First-principles data

With r²SCAN, we obtain for the (110) surface of NbFe₄Ru [#216] (terminated by half a layer of Fe over NbFe₂Ru) an outer atoms move out from slab middle (Fe) of -0.08 Å.
Calculations on the (101̄1) surface of BaV₆O₁₁ [#194] (terminated by half a layer of O over V, BaO₂ and 3 V) with r²SCAN yield a work function of 3.1 eV.
With r²SCAN+rVV10, we obtain for the (010) surface of C12H8MnN4S2 [C2/c] (ending in 4 H (out of MnH4S2) over 2 C, 2 C, 2 C, 2 C, 2 H, C2N2, 2 H, MnS2 (out of MnH4S2) and 2 C) a moment within spheres of topmost atoms (Mn) of 3.99 μB.
Calculations on a substitutional oxygen impurity at the antimony site (O_Sb) in CdAlSbTe [#160] with r²SCAN+rVV10 with HSE06 band edges yield a zero phonon line (hole capture at charge 0) of 1.07 eV, a relaxation energy (hole capture at charge 0) of 0.59 eV, a mean phonon energy (hole capture at charge 0) of 20 meV, a lower bound on the Huang Rhys factor (hole capture at charge 0) of 28.6, a classical barrier to nonradiative capture (hole capture at charge 0) of 0.10 eV and an emission peak if radiative (hole capture at charge 0) of 0.48 eV.
Calculations on the (011) surface of LaCuS2 [P21/c] (ending in Cu over S, from the bulk band edges) with r²SCAN yield an electron affinity of 3.3 eV.
Calculations on the (101) surface of MnTi₂O₄ [#88] (terminated by half a layer of Ti over Mn, from the bulk band edges) with r²SCAN+U yield an electron affinity of 3.1 eV.
Calculations on a substitutional aluminum impurity at the silicon site (Al_Si) in SrGa₂Si₂O₈ [#15] (at (0.14, 0.42, 0.9), Wyckoff 8f, defect E_form minimized over allowed chemical potentials) with r²SCAN with HSE06 band edges yield a formation energy with Fermi level in mid gap of 1.09 eV.
Calculations on the (211) surface of Fe₇Pt [#229] (terminated by half a layer of Fe over Fe₃Pt) with r²SCAN yield an outer atoms move out from slab middle (Fe) of -0.16 Å.
Calculations on the (121) surface of VO (vanadium monoxide) [#59] (terminated by VO over VO, from the bulk band edges) with r²SCAN+U yield an electron affinity of 0.5 eV.
Calculations on Cs vacancy in CsErZnSe3 [Cmcm] (in the growth that favours it most) with r²SCAN+rVV10 with HSE06 band edges (remark: further charges may be stable) yield a formation energy with Fermi level at valence band top (charge 0) of 1.40 eV and a formation energy with Fermi level at valence band top (charge -1) of 1.57 eV.
With r²SCAN, we obtain for the (010) surface of NaUP₃O₁₁ [#14] (terminated by NaO over 2 O) a filled surface states above valence top of 0.22 eV, an empty surface states below conduction bottom of 0.24 eV and a tensile surface stress averaged over directions of 0.2 N/m.
Calculations on a sulfur–silicon defect pair (S_P–Si_In) in InP (indium phosphide) with HSE06 yield a binding energy (positive if they attract) (S_P(+1) + Si_In(+1) → S_P–Si_In(+2)) of -0.62 eV and a binding energy (positive if they attract) (S_P(+1) + Si_In(+1) + e⁻ → S_P–Si_In(+1)) of -0.60 eV.
With r²SCAN+rVV10, we obtain for a dilute substitutional boron impurity at the germanium site (B_Ge) in stannite Cu₂ZnGeTe₄ a heat of solution at saturation of 0.91 eV and a change of volume of -26.2 Å³ per solute atom.
With PBE0, we obtain for C on O's site next to Y on Hf's site in monoclinic HfO2 [P21/c] (remark: C_O–Y_Hf(+5) has rearranged away from the named sites; C_O–Y_Hf(+5) may not be converged; the host may rearrange around C_O(+6); C_O(+6) may not be converged) a binding energy (positive if they attract) (C_O(+6) + Y_Hf(-1) → C_O–Y_Hf(+5)) of 1.55 eV.
Calculations on a substitutional tin impurity at the bismuth site (Sn_Bi) in SrBi₂O₄ [#12] (atomic position 4i: 0.42, 0, 0.73) with r²SCAN+rVV10 with HSE06 band edges yield a transition level above valence band (+1/-1) of 2.08 eV and a transition level below conduction band (+1/-1) of 1.65 eV.
Calculations on the (100) surface of LaCrSe₃ [#62] (terminated by Se over La) with r²SCAN yield a moment within spheres of topmost atoms (Cr) of 2.96 μB.
Calculations on an oxygen interstitial (Oᵢ) in 2H delafossite cuprous aluminate (in the growth regime where the defect forms most readily) with r²SCAN with HSE06 band edges (remark: further charges may be stable) yield a formation energy with Fermi level in mid gap of 2.00 eV.
Calculations on the (001) surface of alpha-uranyl hydroxide (terminated by OH over O, from the bulk band edges) with HSE06 yield an electron affinity of 4.3 eV.
With r²SCAN+U, we obtain for the (001) surface of clinopyroxene cobalt metagermanate (terminated by O over O, O and Ge) a surface energy of 1.3 J/m².
Calculations on a substitutional boron impurity at the silicon site (B_Si) in CaAlSiO₄F [#15] (in the growth regime where the defect forms most readily) with r²SCAN with HSE06 band edges (remark: further charges may be stable) yield a formation energy with Fermi level at valence band top (charge 0) of 2.71 eV and a formation energy with Fermi level at valence band top (charge -1) of 4.43 eV.
Calculations on the (001) surface of Sr₂MgReO₆ [#87] (terminated by half a layer of Sr₂O₂ over MgReO₄) with r²SCAN yield a tensile surface stress averaged over directions of 0.5 N/m.
With r²SCAN, we obtain for a dilute Ge impurity in Cu₃Al [#59] (remark: it replaces Al; with a chemical potential of -0.69 eV for the replaced atom) a heat of solution from its element of 0.23 eV.
Calculations on Al on Ge's site next to C on Ge's site in diamond-cubic Ge [Fd-3m] with r²SCAN yield a lowest energy found relative to the nearest pair (charge -1, 4.01 Å apart) of 0.60 eV, a lowest energy found relative to the nearest pair (charge -1, 4.71 Å apart) of 0.68 eV and a lowest energy found relative to the nearest pair (charge -1, 5.68 Å apart) of 0.65 eV.
Calculations on Cd vacancy in BiCdS2Br [C2/m] (site 2a at 0 0 0, in the growth that favours it most) with r²SCAN with HSE06 band edges (remark: further charges may be stable) yield a formation energy with Fermi level in mid gap of 1.01 eV.